1. clean MgO(100) slab, surface Mg atom (bonded to 5 O; 2.2 Å below the adsorbate-free surface's top heavy atom) beside intact adsorbed SiH2Cl2, areal coverage of 0.71 per square nanometer: r2SCAN on r2SCAN+rVV10 geometries (remark: a bond of the surface opens) Mg Bader charge (ground state) 1.66 e, Bader atomic charge q(Mg) in the core-hole final state, hole charge counted 2.26 e